Simulation summary

According to ωB97M-V//ωB97X-D3(BJ), Br⁻ formation from gaseous GaFBr by electron-induced ion-pair dissociation, leaving GaF⁺ (remark: not checked against measurements) has a thermodynamic threshold energy at 0 K of 8.59 eV.

According to B2GP-PLYP-D3(BJ)//ωB97X-D3(BJ), the gas-phase dissociative ionization e⁻ + i-C3F7CN → i-C3F7⁺ + CN + 2 e⁻ (parent molecule: heptafluoroisobutyronitrile) (remark: this method's mean absolute error is over its lab check's limit) has a thermodynamic threshold energy at 0 K of 14.84 eV.

According to B2GP-PLYP-D3(BJ)//ωB97X-D3(BJ), the gas-phase electron–SnF<sub>2</sub>I collision process yielding the SnFI⁺ fragment ion, a neutral F atom and 2 free electrons (remark: not checked against measurements) has a thermodynamic threshold energy at 0 K of 12.02 eV.

According to ωB97M-V//ωB97X-D3(BJ), the gas-phase dissociative ionization e⁻ + InMe2(NH2) → InMe(NH2)⁺ + CH3 + 2 e⁻ (remark: not checked against measurements) has a thermodynamic threshold energy at 0 K of 8.98 eV.

At the r2SCAN-D4//ωB97X-D3(BJ) level, the gas-phase dissociative ionization e⁻ + ReOCl3 → ReOCl2⁺ + Cl + 2 e⁻ (remark: not checked against measurements; a ground state's spin is unsure) shows a thermodynamic threshold energy at 0 K of 12.17 eV.

According to B2GP-PLYP-D3(BJ)//ωB97X-D3(BJ), the electron-induced heterolytic dissociation Rh(SiH<sub>3</sub>)(CO) → Rh(SiH<sub>3</sub>)⁻ + CO⁺ in the gas phase (remark: not checked against measurements; spin-contaminated) has a thermodynamic threshold energy at 0 K of 15.29 eV.

According to PBE0-D3(BJ)//ωB97X-D3(BJ), dissociative electron attachment to gas-phase SiBr<sub>2</sub>I<sub>2</sub> yielding SiBr<sub>2</sub>I⁻ + I (remark: not checked against measurements) has a thermodynamic threshold energy at 0 K of -0.17 eV.

According to PBE0-D3(BJ)//ωB97X-D3(BJ), the gas-phase dissociative ionization e⁻ + AlEtCl2 → AlCl2⁺ + C2H5 + 2 e⁻ (remark: not checked against measurements) has a thermodynamic threshold energy at 0 K of 11.11 eV.

According to ωB97M-V//ωB97X-D3(BJ), the gas-phase dissociative ionization e⁻ + AlMe(PH3) → Al(PH3) + CH3⁺ + 2 e⁻ (remark: not checked against measurements) has a thermodynamic threshold energy at 0 K of 12.71 eV.

At the CCSD(T)//ωB97X-D3(BJ) level, the electron-induced heterolytic dissociation GaH(PH<sub>3</sub>) → GaH⁻ + PH<sub>3</sub>⁺ in the gas phase (remark: not checked against measurements) shows a thermodynamic threshold energy at 0 K of 9.88 eV.

At the r2SCAN-D4//ωB97X-D3(BJ) level, the gas-phase ion-pair formation e⁻ + WO2(NH2) → WO2⁺ + NH2⁻ + e⁻ (remark: not checked against measurements) shows a thermodynamic threshold energy at 0 K of 12.78 eV.

According to PBE0-D3(BJ)//ωB97X-D3(BJ), the gas-phase dissociative electron attachment e⁻ + Ir(dmae)2 → Ir(dmae) + dmae⁻ (dmae: 2-dimethylaminoethoxo) (remark: not checked against measurements) has a thermodynamic threshold energy at 0 K of 4.03 eV.